With GFN1-xTB (tight binding), we obtain for a neutral sulfur vacancy defect (Vac_S) (next to 1 Mo, 1 Re and 1 W) in a sheet of ReMoW₂S₈ (36-atom supercell) a density of states within about 0.4 eV of the Fermi energy of 0.182 states/eV per atom.
Calculations on TiVO₄ (space group Pnc2, No. 30) with r²SCAN yield a density of states within about 0.4 eV of the Fermi energy of 0.256 states/eV per atom, a spin polarization around the Fermi energy of 99.71 % and a largest single-site spin moment (m_max) of 1.021 μ_B.
With PBE+D3(BJ), we obtain for Re₃WS₆Se₂ (space group P3m1, No. 156) (remark: doubtful: the average over energy may be far from the value at the Fermi level itself, and can even change the other way) a density of states within about 0.4 eV of the Fermi energy of 0.634 states/eV per atom.
Calculations on a neutral hafnium vacancy defect (Vac_Hf) (site 2 of 2) in Hf₂TaNbN₄ (space group P3m1, No. 156) (32-atom supercell) with GGA-PBEsol yield a density of states within about 0.4 eV of the Fermi energy of 0.304 states/eV per atom.
With r²SCAN, we obtain for molybdenum replacing hafnium (Mo_Hf) in HfTiSi₄ (space group F222, No. 22) (1 in every 6 substituted) a density of states within about 0.4 eV of the Fermi energy of 0.280 states/eV per atom.
With rev-vdW-DF2, we obtain for a neutral Sn-on-S antisite (site 1 of 4) in NbW2SnS8 (space group P-6m2) (36-atom cell) a density of states within about 0.4 eV of the Fermi energy of 0.366 states/eV per atom.
With r²SCAN, we obtain for TiMoN₂ (space group P3̄m1, No. 164) a density of states within about 0.4 eV of the Fermi energy of 0.351 states/eV per atom.
Calculations on a neutral Nb-on-Bi antisite in Nb6BiSb (space group Pm-3) (32-atom cell) with GGA-PBEsol yield a density of states within about 0.4 eV of the Fermi energy of 0.773 states/eV per atom.
Calculations on EuAu₅ (space group P6/mmm, No. 191) with GGA-PBE (remark: doubtful) yield a density of states within about 0.4 eV of the Fermi energy of 0.906 states/eV per atom and a spin polarization around the Fermi energy of 58.76 %.
Calculations on a neutral tin-on-gallium antisite defect (Sn_Ga) in Ag₉Ga₂Sn (space group P3̄, No. 147) (36-atom supercell) with GGA-PBEsol yield a density of states within about 0.4 eV of the Fermi energy of 0.302 states/eV per atom.
With vdW-DF, we obtain for a neutral niobium vacancy defect (Va_Nb) (site 1 of 3) in NbVN₂ (space group P6̄, No. 174) (36-atom supercell) a density of states within about 0.4 eV of the Fermi energy of 0.233 states/eV per atom.
With r²SCAN, we obtain for a neutral potassium vacancy defect (Vac_K) in K₂RuMoO₆ (space group P4/mmm, No. 123) (30-atom supercell) a density of states within about 0.4 eV of the Fermi energy of 0.315 states/eV per atom.